Calculated properties

Ru(11-20)/1L Bi2Se3 junction by r²SCAN+rVV10 (remark: the sheet didn't stay whole) → ideal work of separation (unrelaxed) 4.84 J/m^2, vertical separation d_z at the interface 1.38 Å, WF of the contact 4.48 eV, change in vacuum level upon adsorption of the 2D material 0.588 eV
junction between CdTe and Mg0.4375Cd0.5625Te, pseudomorphic on CdTe(001) by HSE06 + SOC → CBO (Mg0.4375Cd0.5625Te relative to CdTe) 0.397 eV, VBO (CdTe relative to Mg0.4375Cd0.5625Te) 0.277 eV, theoretical band gap of CdTe 1.27 eV, theoretical band gap of Mg0.4375Cd0.5625Te 1.94 eV
ScAl3(100)/FePt(001) by r²SCAN+rVV10 → interfacial work of separation 4.21 J/m^2, smallest cross-interface atomic separation 2.41 Å, Φ(ScAl3) − Φ(FePt) -0.774 eV
InSb(110)/RbNdO2(10-14) by r²SCAN+rVV10 → interfacial work of separation 0.487 J/m^2, smallest cross-interface atomic separation 2.11 Å, interfacial dipole shift 1.93 eV
LiF(100)/Ba2SnO4(001) by r²SCAN+rVV10 → interfacial work of separation 0.604 J/m^2, smallest cross-interface atomic separation 1.95 Å, interfacial dipole shift 1.09 eV
monoclinic ZrO2(11-1)/BaS3(001) interface by r²SCAN+rVV10 with HSE06 band edges → VBO (ZrO2 relative to BaS3) -1.72 eV, CBO (ZrO2 relative to BaS3) 1.03 eV
PbZrO3(001)/KN3(001) by r²SCAN+rVV10 → interfacial work of separation 0.789 J/m^2, smallest cross-interface atomic separation 2.46 Å, interfacial dipole shift 0.0606 eV
InAs(001)/Gd interface by r²SCAN with HSE06 band edges (remark: this method failed a lab check: a barrier's change between two contacts on one III–V crystal; this method failed a lab check: a barrier's change between two nitrides or other such compounds on Si or Ge; 4f levels left out) → electron Schottky barrier -0.671 eV, hole Schottky barrier 0.921 eV
NdPtAl3 (I4mm, No. 107) by DFT-PBEsol (remark: 4f levels left out) → theoretical energy gap 0.00 eV
BAs(110)/HfC interface by DFT-r2SCAN → interfacial energy γ 0.741 J/m^2
Heusler Ru2TiAl by DFT-r2SCAN → E_form -0.83 eV/atom
Pm-3m LaB6(111) on Im-3m Na(111) by r²SCAN+rVV10 → interfacial work of separation 0.989 J/m^2, smallest cross-interface atomic separation 2.66 Å, Φ(LaB6) − Φ(Na) 1.17 eV